Compound; Space group; Case; Theory; Result
elemental ruthenium (Ru); P63/mmc, no. 194; Cl-H pair (Cl off-centre on a vacant Ru site and interstitial H), 96-site cell, pair separation 2.37 Å, no common host neighbours, Cl with 3 and H with 5 Ru neighbours; r²SCAN; "change in the relaxation volume on pairing -0.2 Å³; largest displacement of a host atom 0.13 Å; Bader charge of Cl -0.46 e; shortest Cl-Ru distance 2.23 Å; displacement of Cl off the lattice site 0.60 Å; Bader charge of H -0.21 e"
copper dialuminide (CuAl2); I4/mcm, no. 140; Si-C pair (Si on Cu's site and interstitial C), θ-phase, 96 lattice sites per supercell, pair distance 3.83 Å, sharing 1 host neighbour, C sitting next to 4 Al atoms; r²SCAN; "change in the relaxation volume on pairing 0.3 Å³; largest displacement of a host atom 0.18 Å; Bader charge of Si -2.07 e; shortest Si-Cu distance 2.34 Å; displacement of Si off the lattice site 0.02 Å; Bader charge of C -2.63 e"
NiSi; Pnma; O-O pair (O off-centre on a vacant Ni site), MnP type structure, 96-site supercell, 2.50 Å apart, on lattice sites 2.65 Å apart, sharing no host neighbours, each O beside 3 Si; r²SCAN; "change in the relaxation volume on pairing -1.9 Å³; largest displacement of a host atom 0.49 Å; Bader charge of O (the lower of its 2 distinct values) -1.72 e; Bader charge of O (the higher of its 2 distinct values) -1.71 e; shortest O-Si distance (the lower of its 2 distinct values) 1.74 Å; shortest O-Si distance (the higher of its 2 distinct values) 1.78 Å"
columbium (Nb); Im-3m, no. 229; H-N pair (interstitial H and interstitial N), 108-site cell, pair separation 2.17 Å, 3 common host neighbours, H with 4 and N with 6 Nb neighbours; r²SCAN; "change in the relaxation volume on pairing 0.0 Å³; largest displacement of a host atom 0.40 Å; Bader charge of H -0.64 e; shortest H-Nb distance 1.82 Å; Bader charge of N -1.67 e; shortest N-Nb distance 2.02 Å"
Rh; Fm-3m; Ti-H pair (Ti on Rh's site and interstitial H), 108-site supercell, 2.07 Å apart, sharing 4 host neighbours, H beside 5 Rh; r²SCAN; "change in the relaxation volume on pairing -0.2 Å³; largest displacement of a host atom 0.06 Å; Bader charge of Ti 1.53 e; shortest Ti-Rh distance 2.64 Å; displacement of Ti off the lattice site 0.07 Å; Bader charge of H -0.14 e"